Simulation summary

non-crystalline InGaZnO4 formed by cooling at 270 kelvin per picosecond, In atom (with a share of the trapped electrons; neighbours O at 2.02, 2.09 and 2.29 Å; nearest metal Zn at 2.68 Å; 1.43 Å from the defect) at an O vacancy (charge 0; the missing O was bonded to 1 In and 3 Zn; nearest metals In at 1.4 Å, Zn at 1.7 Å, Zn at 2.1 Å, Zn at 2.4 Å and Ga at 3.7 Å) by r2SCAN meta-GGA (remark: a learned potential made the glass) → increase in s-electron count within the atomic sphere relative to the same atom without the defect 0.15